{"formula": "amorphous SiO2 with 4.1 OH per nm²", "case": "band of the Si-O stretch of OH bonded to Si (mixed with the motion of the slab's own bonds; the higher in wavenumber of 2 such; 4 modes per cell) at the reacting site before the step O-H* + O-MoOCl3* → (O)2MoOCl2* + HCl (earlier: MoOCl4 binds at O-H and loses Cl as HCl), 1.5 nm² cell", "xc": "DFT (PBEsol)", "remark": "such values missed their lab check in r2SCAN+rVV10; one small patch, and a learned potential made the glass", "intensity-weighted harmonic frequency ΣI_iω_i/ΣI_i [cm^-1]": 1006}
{"formula": "polar orthorhombic hafnia", "sg": "Pca2₁", "case": "yttrium–nitrogen defect pair (Y_Hf–N_O), charge 0, at a 3-fold site of O, C1 symmetry, local vibrational mode: the only one", "xc": "RPBE at r²SCAN's lattice", "remark": "its lab check passed, but had no case like this; may lie within the host's longitudinal optical band", "ν_harm [cm^-1]": 798}
{"formula": "bixbyite indium(III) oxide", "sg": "Ia3̄", "case": "silicon–nitrogen defect pair (Si_In–N_O), charge +4, C1 symmetry, local vibrational mode: the 4th highest of 6 found about its light atoms", "xc": "DFT (r2SCAN)", "remark": "its lab check passed, but had no case like this; the defect has a further local mode, which wasn't calculated", "ν_harm [cm^-1]": 842, "harmonic vibrational frequency with silicon-30 substituted for the defect's silicon-28 atom [cm^-1]": 837, "localised-mode wavenumber in the harmonic approximation for ¹⁵N rather than ¹⁴N on the defect's N site [cm^-1]": 841, "harmonic wavenumber after ¹⁶O → ¹⁸O isotopic substitution of one oxygen atom 1.65 Å from the defect's silicon [cm^-1]": 814}
{"formula": "adsorbate-free Ge(100) with tilted dimers in a p(2×2) arrangement", "case": "band of the antisymmetric deformation of CH3 bonded to N (mixed with the antisymmetric deformation of CH3 bonded to C; scissor of CH2 bonded to C and N; 7 modes per cell) at the reacting site after the step Hf(NEtMe)4 → Hf(NEtMe)3* + NEtMe*, 1.3 nm² cell", "xc": "DFT (PBEsol)", "remark": "another conformer than in r2SCAN+rVV10; the product may have lower forms", "intensity-weighted harmonic frequency ΣI_iω_i/ΣI_i [cm^-1]": 1400}
{"formula": "bare GaN(101̄0)", "case": "band of the torsion of CH3 bonded to N (mixed with the skeletal bend at Ga bonded to four N; motion of the slab's own bonds; one mode per cell) at the reacting site after the step SiMe3(NMe2) → SiMe3* + NMe2*, 1.0 nm² cell", "xc": "r²SCAN+rVV10", "remark": "the product may have lower forms; less sure, as it couples to atoms that were held", "ν̃_harm [cm^-1]": 312, "vibrational wavenumber in the harmonic approximation with hydrogen exchanged for deuterium [cm^-1]": 271}
{"formula": "NH₂/NH-terminated β-Si₃N₄(0001) (6.0 NH₂ nm⁻², 6.0 NH nm⁻²)", "case": "band of the symmetric N-C stretch of CH3 bonded to N (one mode per cell) at the reacting site after the step N-H* + Mo(NtBu)2(NMe2)2 → N-Mo(NtBu)2(NMe2)* + HNMe2, 1.5 nm² cell", "xc": "DFT (PBEsol)", "remark": "such values missed their lab check in r2SCAN+rVV10; the product may have lower forms", "ν̃_harm [cm^-1]": 977}
{"formula": "fully OH-passivated Si(111) (one group on each first-layer atom)", "case": "band of the O-H stretch of OH bonded to Hf and Si (2 modes per cell) at the reacting site after the step O-H* + HfCl4 → O-HfCl3* + HCl, 1.2 nm² cell", "xc": "rev-vdW-DF2", "remark": "an idealized termination; the product may have lower forms", "intensity-weighted harmonic frequency ΣI_iω_i/ΣI_i [cm^-1]": 3549}
{"formula": "bare Mo(110)", "case": "band of the antisymmetric C-H stretch of CH3 bonded to Ga (2 modes per cell) at the reacting site after the step GaMe3 → GaMe2* + Me*, 1.1 nm² cell", "xc": "DFT (PBEsol)", "remark": "such values missed their lab check in r2SCAN+rVV10; the product may have lower forms", "intensity-weighted harmonic frequency ΣI_iω_i/ΣI_i [cm^-1]": 3070}
{"formula": "clean Ru(0001) surface", "case": "gain peak (mostly the symmetric C-H stretch of CH3 bonded to Ga) in the infrared difference spectrum (after less before, reacting groups only, field normal to the surface, 20 cm-1 line width) of the step GaMe3 → GaMe2* + Me*, 1.0 nm² cell", "xc": "r²SCAN+rVV10", "remark": "such values missed their lab check in r2SCAN+rVV10; the product may have lower forms", "ν̃_harm [cm^-1]": 2996}
{"formula": "amorphous InGaZnO₄ with 6.9 OH/nm²", "case": "band of the bend of OH bonded to two Zn (the lower in wavenumber of 2 such; 2 modes per cell) at the reacting site after the step O-MoO2Cl* + H2O → O-MoO2(OH)* + HCl (earlier: MoO2Cl2 binds at O-H and loses Cl as HCl), 1.2 nm² cell", "xc": "rev-vdW-DF2", "remark": "such values missed their lab check in r2SCAN+rVV10; one small patch, and a learned potential made the glass; the product may have lower forms", "intensity-weighted harmonic frequency ΣI_iω_i/ΣI_i [cm^-1]": 772}